{"formula": "Mg₅PtIn", "sg": "No. 123", "xc": "r²SCAN", "elastic constant C11 [GPa]": 109, "elastic constant C12 [GPa]": 25.7, "elastic constant C13 [GPa]": 44.7, "elastic constant C33 [GPa]": 70.9, "elastic constant C44 [GPa]": 44.1, "elastic constant C66 [GPa]": 30.0}
{"formula": "Ba₂Ag", "sg": "No. 12", "xc": "r²SCAN", "K0 [GPa]": 13}